DFT results

Fe3RbO5 (#202)
functional: r2SCAN+U
bulk modulus: 59 GPa

VCr2Cu (Cmme)
functional: DFT (r2SCAN)
magnetic moment: 0.00 μB/atom

YHf3N5 (Cm)
functional: DFT (r2SCAN)
volume per atom: 13.5 Å³/atom

BeCd2O3 (#29)
functional: DFT (r2SCAN)
enthalpy of formation: -1.78 eV atom⁻¹

VB2O4 (#14)
functional: r2SCAN+U
modulus of rigidity (G): 120 GPa
modulus of elasticity: 297 GPa

Fe10CoMg4O20 (#15)
functional: r2SCAN+U
volume per atom: 10.6 Å³/atom

In2Sc2N3 (#164)
functional: DFT (r2SCAN)
computed electronic band gap: 0.00 eV

SrFe2O3(O2) (P2/c)
functional: r2SCAN+U
enthalpy of formation: -1.86 eV atom⁻¹

TaCoZn3N4 (#14)
functional: DFT (r2SCAN)
volume per atom: 12.6 Å³/atom

PdGd2BaO5 (#127)
functional: hybrid DFT (HSE06)
computed E_g^dir: 4.08 eV

Ru3Ga4O12 (#14)
functional: DFT (r2SCAN)
magnetic moment: 0.00 μB/atom

Ir2CoFe (#99)
functional: DFT (r2SCAN)
enthalpy of formation: -0.03 eV atom⁻¹

Ir2VO7 (P21/c)
functional: r2SCAN+rVV10
volume per atom: 10.8 Å³/atom

anatase-type ZrO2
functional: DFT (r2SCAN)
modulus of rigidity (G): 40 GPa
modulus of elasticity: 111 GPa
observed: ZrO2 (monoclinic, P21/c): shear modulus 96.5 GPa; ZrO2 (phase not stated): Young's modulus 210 GPa (approximate)

SnCa2S4 (#11), no spin
functional: r2SCAN+rVV10
enthalpy of formation: -1.45 eV atom⁻¹

VSc3O6 (#148)
functional: r2SCAN+U
enthalpy of formation: -3.59 eV atom⁻¹